First-principles data

When the (101) surface of tetragonal Ti5Zn4Al (P4/mmm, #123) (8.3 Å thin film) is calculated with r²SCAN, the E_surf is 2.1 J m-2.

When the (001) surface of Ca3TaN3 (Cmcm) (12.7 Å film) is calculated with rSCAN (remark: doubtful: it includes the strain energy of another functional's geometry), the E_surf is 0.9 J m-2.

We ran HSE06 on the Bi_P defect (6-fold site) in monoclinic WP2 (site fraction 1/24) and found that its DOS within ~0.4 eV of EF is 0.220 states/eV per atom.

When an isolated sheet of tetragonal Hf3Te2 (I4/mmm, #139) (3-layer-thick film) is calculated with vdW-DF3-opt2, the work function φ is 4.3 eV.

We ran PBEsol on the Ga_Ge defect in monoclinic Cu2GeTe3 (Cc, #9) (site fraction 1/6) and found that its substitution energy is -0.9 eV.

We ran r²SCAN on Sc3VIr12 (Im-3m) and found that its heat of formation is -0.6 eV per atom.

When the (11-20) surface of rhombohedral Ca4Ag2InGa (R-3m, #166) (10.4 Å thin film) is calculated with PET-MAD-S 1.6 (machine-learned potential), the E_surf is 0.7 J m-2.

We ran SevenNet-l3i5 (machine-learned potential) on the Ga_Mg defect in orthorhombic MgZn4S4Se (Imm2, #44) (site fraction 1/5) and found that its substitution energy is 1.6 eV.

We ran r²SCAN on the (11-20) surface of rhombohedral K2Na2HgAs2 (R-3m, #166) (8.0 Å thin film) and found that its ionisation energy is 3.1 eV.

We ran TM on the (010) surface of orthorhombic VCoNi2Si5 (Imm2, #44) (7.6 Å thin film) (remark: doubtful: it includes the strain energy of another functional's geometry) and found that its E_surf is 2.1 J m-2.

When the (100) surface of tetragonal Cs2MgBr4 (I4/mmm, #139) (8.0 Å thin film) is calculated with HSE06, the average nearest-neighbor distance is 2.940 Å, the film thickness (nucleus to nucleus) is 5.812 Å and the closest atom–atom distance is 2.600 Å.

When the (010) surface of MgCd3SSe3 (Cm) (10.6 Å film) is calculated with PBEsol+D3(BJ), the ionisation energy is 6.0 eV.

When the Hg_In defect (6-fold site) in monoclinic In2Ga2S3Te (Pm, #6) (site fraction 1/8) is calculated with PBEsol+D3(BJ) (remark: doubtful: it includes the strain energy of another functional's geometry), the substitution energy is 0.9 eV.

When the Sc_Se^0 defect (next to 4 Sc and 2 Y) in tetragonal YScSe2 (P4/mmm, #123) (32-atom host supercell) is calculated with HSE06, the DOS within ~0.4 eV of EF is 0.456 states/eV per atom.

We ran HSE06 on orthorhombic RbKC2O2 (Cmcm, #63) and found that its calculated electronic band gap is 3.4 eV.

We ran r²SCAN on the Mn_Cr defect in orthorhombic VCr2AlB4 (Pmmm, #47) (site fraction 1/8) and found that its DOS within ~0.4 eV of EF is 0.354 states/eV per atom.

We ran r²SCAN on the Ag_Pd defect in tetragonal TiPt9Pd2 (P4/mmm, #123) (site fraction 1/4) and found that its substitution energy is 0.2 eV.

We ran r²SCAN on the Cd_Sn defect in pyrochlore La2Sn2O7 (site fraction 1/8) and found that its substitution energy is 5.5 eV.

We ran PBEsol on MgY2F8 (C2/m) and found that its cell volume per atom is 13 Å³ per atom.

We ran r2SCAN+rVV10 on the Nb_Sb defect (site 3 of 3) in δ-Sb2Te (site fraction 1/24) and found that its lattice constant a is 4.269 Å, its cell parameter along the c axis is 17.78 Å, its ⟨dNN⟩ (dopant site, 3-fold coordination) is 2.780 Å and its ΔV_atom/V_atom is -2.040 %.

We ran LDA on the (110) surface of ZrNiBi (F-43m) (11.0 Å film) and found that its calculated electronic band gap is 0.0 eV.

When the Al_In^0 defect (site 2 of 2) in orthorhombic ordered In0.75Al0.25Sb (Amm2, #38) (32-atom simulation cell, with respect to the elemental phases) is calculated with HSE06 (remark: doubtful: it includes the strain energy of another functional's geometry), the defect formation enthalpy ΔHf is -0.1 eV.

We ran PBEsol on a (100)-oriented film of BaZrN2 (approximately 10 Å thick, with Sr on the outermost Ba sites) and found that its average nearest-neighbor distance is 2.178 Å, its thickness between the outermost atoms is 8.234 Å and its distance from a substituent to the closest unsubstituted atom of the slab is 2.446 Å.

When tetragonal HfTi5C3N3 (P4mm, #99) is calculated with HSE06, the DOS within ~0.4 eV of EF is 0.253 states/eV per atom.